F⁻-induced In–O bond scission in the In2O3 model cluster InF2(H2O)-OIn(OH)2(H2O) in water, plus 3 explicit H2O, etchant conc. 1 M, route beginning with attachment of the incoming group to the metal; LC-ωPBE-D3(BJ)/SMD//B3LYP-D4 (remark: this method missed its lab check; includes the metal's uptake of water; the metal may hold too few waters; forms with a further bridge, which can be much lower, were left out); reactant-complex free energy at 25 °C, referenced to the free reactants -40.3 kJ/mol; G(TS1) − G(separated reactants) for In–F formation at 25 °C -11.4 kJ/mol; Gibbs energy with respect to the infinitely separated reactants of the intermediate with the bond intact and a new group other than water coordinated to the metal at 25 °C -61.4 kJ/mol; Gibbs free energy of TS2 (In–O bond cleavage) relative to the separated reactants at 25 °C -9.6 kJ/mol; product-complex free energy at 25 °C, referenced to the free reactants -13.1 kJ/mol
the aqueous cleavage of the Sn-O bond of Sn(OH)3-OSn(OH)3 (a cluster model of SnO2) by HF2⁻, 1 further explicit water, etchant at 1 mol/L, a path on which the metal first binds the new group; ωB97M-V/C-PCM//B3LYP-D4 (remark: this method missed its lab check; includes the metal's uptake of water; the metal may hold too few waters; with so few waters the separated reactants lie too high, so the etchant seems too reactive; forms with a further bridge, which can be much lower, were left out); reactant-complex free energy at 25 °C, referenced to the free reactants -33.0 kJ/mol; G(TS1) − G(separated reactants) for Sn–F formation at 25 °C -30.9 kJ/mol; Gibbs free energy of the first intermediate (bond intact, new non-water ligand on the metal) relative to the separated reactants at 25 °C -75.5 kJ/mol; free energy of the hydrogen-transfer transition state TS2 with respect to the isolated reactants at 25 °C -67.7 kJ/mol; relative free energy of the bond-intact second intermediate bearing a new non-aqua ligand on the metal (25 °C, sum of isolated reactants set to zero) -96.7 kJ/mol; Gibbs free energy of TS3 (Sn–F bond formation with H transfer) relative to the separated reactants at 25 °C -76.4 kJ/mol
aqueous cleavage of the Sn-O bond of Sn(OH)3-OIn(OH)2(H2O) (a cluster model of an oxide of In, Ga, Zn or Sn, such as IGZO or ITO) by water, neat H₂O, hydrolytic route, 3 added explicit H₂O; r2SCAN-D4/SMD//B3LYP-D4 (remark: this method missed its lab check; includes the metal's uptake of water; the metal may hold too few waters; forms with a further bridge, which can be much lower, were left out); reactant-complex free energy at 25 °C, referenced to the free reactants -107.4 kJ/mol; G(TS) − ΣG(isolated reactants) for Sn–O bond cleavage at 25 °C -58.2 kJ/mol; product-complex free energy at 25 °C, referenced to the free reactants -62.2 kJ/mol
Cl⁻-induced Hf–O bond scission in the HfO2 model cluster Hf(OH)3-OHf(OH)3 in water, plus 3 explicit H2O, etchant conc. 1 M, route beginning with attachment of the incoming group to the metal; PBE0-D3(BJ)/SMD//B3LYP-D4 (remark: this method missed its lab check; includes the metal's uptake of water; the metal may hold too few waters; forms with a further bridge, which can be much lower, were left out); reactant-complex free energy at 25 °C, referenced to the free reactants -62.8 kJ/mol; G(TS1) − G(separated reactants) for Hf–Cl formation at 25 °C -35.4 kJ/mol; Gibbs energy with respect to the infinitely separated reactants of the intermediate with the bond intact and a new group other than water coordinated to the metal at 25 °C -76.8 kJ/mol; Gibbs free energy of TS2 (Hf–O bond cleavage) relative to the separated reactants at 25 °C -20.3 kJ/mol; product-complex free energy at 25 °C, referenced to the free reactants -30.6 kJ/mol
H3O⁺-assisted cleavage of the Si–N bond of Si(NH2)2F-NHSiH3 (a Si3N4 model cluster) by H3PO4 in water, associative reaction path, 1 M etchant as a preformed complex, 3 added explicit waters; LC-ωPBE-D3(BJ)/SMD//B3LYP-D4 (remark: this method missed its lab check); reactant-complex free energy at 25 °C, referenced to the free reactants -20.5 kJ/mol; G(first intermediate, adduct) − G(separated reactants) at 25 °C -53.8 kJ/mol; TS2 free energy vs. free reactants (3 H transfers, 25 °C) -49.9 kJ/mol; relative free energy at 25 °C of the adduct formed as the second intermediate, with the sum of the isolated reactants set to zero -93.4 kJ/mol; TS3 free energy referenced to the free reactants (Si-O bond making, 25 °C) -48.1 kJ/mol; free energy of adduct intermediate IM3 with respect to the isolated reactants at 25 °C -95.2 kJ/mol
GeH(GeH3)2-H oxidation at the Ge-H bond (Ge cluster model, oxidant: H2O2, solvent: water), 4 additional explicit water molecules, 1 M etchant, single-step oxidation; PBE0-D3(BJ)/SMD//B3LYP-D4 (remark: this method missed its lab check); reactant-complex free energy at 25 °C, referenced to the free reactants 24.4 kJ/mol; free energy of activation relative to isolated reactants at 25 °C for germanium–oxygen and hydrogen–oxygen bond formation with germanium–hydrogen and oxygen–oxygen bond cleavage and transfer of 3 H 124.7 kJ/mol; product-complex free energy at 25 °C, referenced to the free reactants -336.2 kJ/mol
the aqueous cleavage of the Si-H bond of SiH-H on an edge of a ten-atom cage cut from silicon and capped with H, as on a (100) face (a cluster model of silicon) by OH⁻, 3 further explicit waters, etchant at 1 mol/L, associative path; LC-ωPBE-D3(BJ)/SMD//B3LYP-D4 (remark: this method missed its lab check); reactant-complex free energy at 25 °C, referenced to the free reactants 30.1 kJ/mol; G(TS1) − G(separated reactants) for Si–O formation at 25 °C 59.1 kJ/mol; G(first intermediate, adduct) − G(separated reactants) at 25 °C 42.4 kJ/mol; Gibbs free energy of TS2 (Si–H bond cleavage) relative to the separated reactants at 25 °C 73.9 kJ/mol; second-intermediate free energy referenced to the free reactants (bond broken, entering group bonded to the centre, 25 °C) 56.8 kJ/mol; product-complex free energy at 25 °C, referenced to the free reactants -55.6 kJ/mol
the aqueous cleavage of the Si-H bond of Si(GeH3)2F-H (a cluster model of SiGe) by OH⁻, 3 further explicit waters, etchant at 1 mol/L, associative path; PBE0-D3(BJ)/SMD//B3LYP-D4 (remark: this method missed its lab check); reactant-complex free energy at 25 °C, referenced to the free reactants 41.6 kJ/mol; relative Gibbs energy of the intermediate adduct (25 °C, separated reactants taken as zero) -19.3 kJ/mol; Gibbs energy ΔG of the second TS (silicon–hydrogen bond cleavage and 2 hydrogen transfers) relative to the separate reactants at 25 °C 31.1 kJ/mol; product-complex free energy at 25 °C, referenced to the free reactants -86.3 kJ/mol